{"compound": "cubic magnesium selenide (100) on cubic lanthanum nitride (100)", "method": "r2SCAN+rVV10 with HSE06 band edges", "valence offset (film less substrate) [eV]": 0.501, "conduction offset (film less substrate) [eV]": 2.40}
{"compound": "Pnma LaGaO3(100) on I-42d CuInS2(110)", "method": "r2SCAN+rVV10 with HSE06 band edges", "valence offset (film less substrate) [eV]": -2.79, "conduction offset (film less substrate) [eV]": 1.53}
{"compound": "cubic zinc sulfide (110) on cubic lanthanum aluminate (110)", "method": "r2SCAN+rVV10 with HSE06 band edges", "valence offset (film less substrate) [eV]": 2.07, "conduction offset (film less substrate) [eV]": 0.605}
{"compound": "tetragonal magnesium fluoride (100) on cubic barium sulfide (100)", "method": "r2SCAN+rVV10 with HSE06 band edges", "valence offset (film less substrate) [eV]": -4.77, "conduction offset (film less substrate) [eV]": 1.80}
{"compound": "tetragonal thorium oxysulfide (001) on cubic germanium (100)", "method": "r2SCAN+rVV10 with HSE06 band edges", "valence offset (film less substrate) [eV]": -2.21, "conduction offset (film less substrate) [eV]": -1.04}
{"compound": "cubic cadmium fluoride (110) on trigonal silica (10-10)", "method": "r2SCAN+rVV10 with HSE06 band edges", "valence offset (film less substrate) [eV]": -1.87, "conduction offset (film less substrate) [eV]": -4.51}
{"compound": "orthorhombic bismuth metasilicate (100) on kesterite CZTS (100)", "method": "r2SCAN+rVV10 with HSE06 band edges", "valence offset (film less substrate) [eV]": -2.40, "conduction offset (film less substrate) [eV]": 0.0111}
{"compound": "I4/mmm K2MgH4(001) on F-43m AlP(110)", "method": "r2SCAN+rVV10 with HSE06 band edges", "valence offset (film less substrate) [eV]": -0.445, "conduction offset (film less substrate) [eV]": 1.89}
{"compound": "cubic zinc sulfide (100) on orthorhombic bismuth metasilicate (100)", "method": "r2SCAN+rVV10 with HSE06 band edges", "valence offset (film less substrate) [eV]": 1.58, "conduction offset (film less substrate) [eV]": 1.25}
{"compound": "monoclinic Cu2SiSe3 (010) on cubic rubidium oxide (110)", "method": "r2SCAN+rVV10 with HSE06 band edges", "valence offset (film less substrate) [eV]": -0.0108, "conduction offset (film less substrate) [eV]": -1.34}
{"compound": "hexagonal perovskite Ba5Nb4O15 (0001) on monoclinic nickel phosphorus trisulfide (001)", "method": "r2SCAN+rVV10 with HSE06 band edges", "valence offset (film less substrate) [eV]": 0.577, "conduction offset (film less substrate) [eV]": 1.68}
{"compound": "R-3m MgCN2(01-12) on I4/mmm Ca4Sb2O(001)", "method": "r2SCAN+rVV10 with HSE06 band edges", "valence offset (film less substrate) [eV]": -2.99, "conduction offset (film less substrate) [eV]": 0.674}
{"compound": "orthorhombic barium titanate (100) on cubic magnesium sulfide (100)", "method": "r2SCAN+rVV10 with HSE06 band edges", "valence offset (film less substrate) [eV]": -1.68, "conduction offset (film less substrate) [eV]": -2.00}
{"compound": "tetragonal Ba4Sb2O (001) on orthorhombic Bi2GeO5 (100)", "method": "r2SCAN+rVV10 with HSE06 band edges", "valence offset (film less substrate) [eV]": 2.21, "conduction offset (film less substrate) [eV]": -0.369}
{"compound": "cubic indium antimonide (110) on orthorhombic germanium monosulfide (001)", "method": "r2SCAN+rVV10 with HSE06 band edges", "valence offset (film less substrate) [eV]": 0.602, "conduction offset (film less substrate) [eV]": -0.997}
{"compound": "tetragonal Si3Ge (112) [diamond structure (110)] on cubic lanthanum aluminate (110)", "method": "r2SCAN+rVV10 with HSE06 band edges", "valence offset (film less substrate) [eV]": 4.69, "conduction offset (film less substrate) [eV]": 0.642}